Ag2HgGeS4 (I-42m); PET-OMAD-S (machine-learned potential); bulk modulus B 63 GPa
ZrSn2Te6 (R-3); DFT-LDA; bulk modulus B 41 GPa
ordered TaSi$_{0.75}$Ge$_{0.25}$ (C2/m); DFT (PBEsol); bulk modulus B 178 GPa
Ca$_2$Si$_3$O$_8$ (C2/m); SevenNet-0 (machine-learned potential); bulk modulus B 136 GPa
TiVGe (Ima2); DFT (PBEsol); bulk modulus B 161 GPa
SrZn2Bi2 (P-3m1); PET-MAD-S 1.6 (machine-learned potential); bulk modulus B 38 GPa
IrRuO$_4$ (Cmmm), 1 + 1 superlattice; SevenNet-l3i5 (machine-learned potential); bulk modulus B 255 GPa
ordered Ba$_{0.5}$Ca$_{0.5}$AuSb (P-3m1); DFT (PBEsol); bulk modulus B 55 GPa